Calculated properties

compound	symmetry	case	functional	remark	ω$_{max}$(Γ) [cm-1]
PtSe	R3m	+1% biaxial strain in the (0001) plane	PET-OMAD-S (machine-learned potential)	without LO-TO splitting	221
tetragonal Zr$_{4}$TiNb$_{3}$Ge$_{4}$ (zirconium titanium niobium germanide)	I$\bar{4}$2m, tetragonal	-	PET-MAD-S 1.6 (machine-learned potential)	without LO-TO splitting	297
trigonal PtTiS$_{2}$Se$_{2}$	P3m1, trigonal	-3% [1$\bar{1}$00] uniaxial strain	r2SCAN+D3(BJ)	without LO-TO splitting	358
MgGeAs2	I-42d	at 3 GPa	PBEsol	without LO-TO splitting	308